Compound	Symmetry	Functional	ΔHf [eV per atom]	lab value
rhombohedral Sr₂Mg₂Cd₁₅	R3̄m	r2SCAN	-0.19	-
orthorhombic CdAlAsSe	Pmm2	r2SCAN+rVV10	-0.60	-
triclinic Ho₄Zr₃O₁₂	P1̄	r2SCAN+rVV10	-3.94	-
LaRhTeO6	P-31c	r2SCAN	-1.94	-
monoclinic Zr₄Cu₂In₅	P2/m	r2SCAN	-0.34	-
monoclinic Ca₆Al₂O	C2/m	r2SCAN	-0.81	-
orthorhombic Ba₂CoO₃	Immm	r2SCAN+rVV10	-2.33	-
silver subfluoride (Ag₂F)	P3̄m1	r2SCAN+D4	-0.85	formation enthalpy = -211 kJ/mol (298.15 K)
orthorhombic Mn₃Ga₂Al	Cmmm	r2SCAN	-0.27	-
orthorhombic Cu₂CdSiTeS₃	Pmn2₁	r2SCAN	-0.51	-
orthorhombic YPtGa	Pnma	r2SCAN	-1.20	-
cubic Li₃Pd₄Te	Im3̄m	r2SCAN+rVV10	-0.48	-
chalcopyrite magnesium germanium phosphide	-	HSEsol	-0.37	-
trigonal NiAuBi₂	P3̄m1	r2SCAN	-0.01	-
rhombohedral Hf₃TaC₄	R3̄m	r2SCAN	-1.01	-
orthorhombic LaMgGaO₄	Pnma	r2SCAN	-2.92	-
orthorhombic Y₃ThP₄	Cmmm	r2SCAN	-1.85	-
orthorhombic Li₃Ni₄Cu	Pmna	r2SCAN	0.03	-
monoclinic Ag₂HgSnSeS₃	Cm	r2SCAN	-0.30	-
Si2Te	Cmcm	rev-vdW-DF2	0.04	-
tetragonal Sc₄SbTe₄	I4/m	r2SCAN+rVV10	-1.30	-
orthorhombic Te₂SeO₇	Pmn2₁	r2SCAN+rVV10	-0.94	-
Na2Cu2HfS4	C2/m	HSE06	-1.19	-
cubic GaCr₄S₈	F4̄3m	r2SCAN	-0.95	-
tetragonal Tl₂MgCl₄	I4/mmm	r2SCAN	-1.61	-
monoclinic Y₄Zn₂O	C2/m	r2SCAN	-1.10	-
Ti2GeSi3	Pmmn	r2SCAN	-0.50	-
orthorhombic SrSn₄	Cmcm	r2SCAN	-0.29	-
Al2GeSe	I-42d	HSE06+D3	-0.37	-
orthorhombic Ca₅Si₂O₈(SO₄) (calcium sulfosilicate)	Pnma	r2SCAN	-3.04	-
tetragonal PdSe (palladium(II) selenide)	P4₂/mmc	r2SCAN	-0.35	-
Ag6(PF6)F6	R-3	r2SCAN	-1.71	-